First-principles data

Compound & Symmetry & System & Method & Remark & Result \\
\hline
AgNbPd$_{6}$(001) slab & #65 & - & r2SCAN & on (001), next to Nb and Pd & r2SCAN final-state (FS) energy of H$_{2}$ split into neighbouring adsorbates -0.65 eV \\
Al5Sb3Te3 & Pmm2 & - & HISS & - & band gap calculated with HISS 1.76 eV; calculated smallest vertical gap relative to the band gap E$_{g}$, both from HISS 0.00 eV \\
AuPS & #62 & - & r2SCAN & - & mean atomic volume 20 Å³/atom \\
Ca3Ga2O6 & I4/mmm & - & r2SCAN & - & elastic shear modulus 53 GPa; Young's modulus of elasticity 141 GPa \\
AlB$_{6}$O$_{18}$ScSr$_{6}$ & #148 & - & r2SCAN & - & theoretical density 4.19 g/cm3; decomposition energy ΔE$_{d}$ (compound minus competing phases) -17 meV per atom; atomisation energy per atom 6.48 eV atom⁻¹ \\
AsCTi$_{2}$ & #194 & - & r2SCAN & - & theoretical density 5.72 g/cm3; decomposition energy ΔE$_{d}$ (compound minus competing phases) 14 meV per atom; atomisation energy per atom 5.97 eV atom⁻¹; total density of states (TDOS) at E$_{F}$ 0.64 per eV per atom \\
Cu$_{2}$Ga$_{2}$Mn$_{4}$N & #123 & - & r2SCAN & - & largest site-resolved magnetic moment 3.34 Bohr magnetons; μ_0M_s 0.00 T; magnitude of the spin polarisation of the Fermi-level density of states 0.00 %; min(E$_{non}$-FM) − E$_{FM}$ -65 meV per magnetic atom \\
Mo3C2 & R-3c & - & PBEsol & - & elastic shear modulus 113 GPa; Young's modulus of elasticity 302 GPa \\
Fe7Co24As & Pm-3m & - & r2SCAN & - & theoretical density 8.78 g/cm3; decomposition energy ΔE$_{d}$ (compound minus competing phases) 116 meV per atom; atomisation energy per atom 4.65 eV atom⁻¹; total density of states (TDOS) at E$_{F}$ 0.52 per eV per atom \\
W3Fe2Si3 & P63/mcm & (10-10) surface & r2SCAN & - & surface energy per unit area 2.0 J m⁻² \\
CoCu$_{8}$O$_{16}$Sr$_{7}$ & #8 & - & r2SCAN+U & - & theoretical density 5.76 g/cm3; decomposition energy ΔE$_{d}$ (compound minus competing phases) 60 meV per atom \\
Au$_{2}$S$_{2}$SiTe(001) slab & #69 & - & the study of adsorption in HSE06 (starting from r2SCAN+rVV10's structures) & - & CO adsorption energy (HSE06) 0.07 eV \\
Ba$_{2}$O$_{6}$RuSc & #225 & - & r2SCAN+rVV10 & - & formation energy -2.9 eV atom⁻¹ \\
Be$_{2}$MgTe$_{3}$ & #9 & - & a learned potential, on slabs that it relaxed and DFT didn't & - & weighted surface energy ⟨γ⟩ from the Wulff construction (slabs optimised with an ML potential, not with DFT) 0.51 J m⁻²; surface area share of the dominant form in the equilibrium morphology (slabs relaxed by ML potential, not DFT) 34 %; Wulff shape flatness (MLIP-relaxed slabs, no DFT relaxation) 1.02; elongation of the equilibrium crystal shape from slabs relaxed with a machine-learned potential rather than DFT 1.04; Wulff particle sphericity Ψ (surface slabs relaxed by a machine-learning force field, not DFT) 0.904 \\
Be$_{3}$Pd & #139 & - & r2SCAN & - & formation energy -0.3 eV atom⁻¹ \\
HfN$_{5}$Zr$_{4}$ & #87 & - & r2SCAN & - & theoretical density 8.52 g/cm3; decomposition energy ΔE$_{d}$ (compound minus competing phases) 30 meV per atom; atomisation energy per atom 7.24 eV atom⁻¹; total density of states (TDOS) at E$_{F}$ 0.31 per eV per atom \\